Nb2 Ta2 W1 (space group I4mm) by WC (remark: doubtful: it includes the strain energy of another functional's geometry) => formation energy from the elements -0.03 eV/atom
In2 Rh1 (space group P4/mmm) by BEEF-vdW => formation energy from the elements -0.27 eV/atom
As1 Li2 S4 Tl1 (space group I-42m) by HSE06 => formation energy from the elements -0.73 eV/atom
NbSi2 (space group Cmcm) by r2SCAN => formation energy from the elements -0.40 eV/atom; vs measured: NbSi2 (P6222): formation enthalpy -32.1 kcal/mol (298 K)
Ba2 Ga1 O6 Sb1 (space group Fm-3m) by PBEsol => formation energy from the elements -2.32 eV/atom
Mg3 Pt1 Si2 Y3 (space group P-62m) by PET-OMat-S (machine-learned potential) => formation energy from the elements -0.77 eV/atom
Au1 Pt1 Sr8 (space group C2/m) by r2SCAN => formation energy from the elements -0.40 eV/atom
Al2 In1 Mg2 Rh1 (space group C2/m) by rev-vdW-DF2 => formation energy from the elements -0.29 eV/atom
Ca1 La1 Ni1 Rh1 (space group Amm2) by HSE06 => formation energy from the elements -0.46 eV/atom
Ba1 Ca1 F8 Sn1 (space group Cm) by PET-MAD-S 1.6 (machine-learned potential) => formation energy from the elements -3.56 eV/atom
TiCu2Ga (space group F-43m) by WC => formation energy from the elements -0.22 eV/atom
Au1 In4 Pt1 Sc6 (space group I4/mmm) by LDA (remark: doubtful: it includes the strain energy of another functional's geometry) => formation energy from the elements -0.68 eV/atom
Ag3 In2 (space group P-3m1) by WC (remark: doubtful: it includes the strain energy of another functional's geometry) => formation energy from the elements -0.02 eV/atom
Ag1 Sn2 (space group R-3m) by r²SCAN-L => formation energy from the elements 0.12 eV/atom
ZrSn2O6 (space group P-31m) by SevenNet-l3i5 (machine-learned potential) => formation energy from the elements -2.13 eV/atom
Ba2PtAl2 (space group R-3m) by optB88-vdW => formation energy from the elements -0.62 eV/atom
Al1 Mg2 Pd1 (space group P63/mmc) by MS-PBEl (remark: doubtful: it includes the strain energy of another functional's geometry) => formation energy from the elements -0.52 eV/atom
Cd1 Hg2 Mg1 S4 (space group I-42m) by WC (remark: doubtful: it includes the strain energy of another functional's geometry) => formation energy from the elements -0.60 eV/atom
Al1 Ga1 In2 P4 (space group P-4m2) by r2SCAN => formation energy from the elements -0.48 eV/atom
N2 Nb1 Zr1 (space group Pmmn) by HSE06 (remark: doubtful: it includes the strain energy of another functional's geometry) => formation energy from the elements -1.44 eV/atom
AuAlS2 (space group P42/m) by LDA (remark: doubtful: it includes the strain energy of another functional's geometry) => formation energy from the elements -0.69 eV/atom
Ba2Cd4P2SbAs (space group I4mm) by r2SCAN => formation energy from the elements -0.62 eV/atom
Al4 As3 Sb1 (space group Amm2) by PET-MAD-S 1.6 (machine-learned potential) => formation energy from the elements -0.49 eV/atom
Hf1 K2 O6 Ru1 (space group Fm-3m) by TM (remark: doubtful) => formation energy from the elements -2.04 eV/atom